DFT results

CaLu2SbN (P4/mmm)
functional: HISS+SOC
mean density of states in a window of roughly ±0.2 eV centred on E_F: 0.631 states/eV per atom

CuIn4Sb4S (R3m), on the lattice of CdIn4Sb4S
functional: r2SCAN
mean density of states in a window of roughly ±0.2 eV centred on E_F: 0.551 states/eV per atom

Ti2Au2C (R-3m)
functional: HSE06
mean density of states in a window of roughly ±0.2 eV centred on E_F: 0.303 states/eV per atom

VWC (P31m), on the lattice of TiWC
functional: r²SCAN+SOC
mean density of states in a window of roughly ±0.2 eV centred on E_F: 0.550 states/eV per atom

CoAl4 (I4/mmm)
functional: LDA
mean density of states in a window of roughly ±0.2 eV centred on E_F: 0.423 states/eV per atom

GaIn3As4 (P2/m)
functional: PBEsol
mean density of states in a window of roughly ±0.2 eV centred on E_F: 0.408 states/eV per atom

Pt6SiGe3 (C2/m)
functional: r2SCAN
mean density of states in a window of roughly ±0.2 eV centred on E_F: 0.358 states/eV per atom

In3AlBi4 (Pm)
functional: HLE17
mean density of states in a window of roughly ±0.2 eV centred on E_F: 0.039 states/eV per atom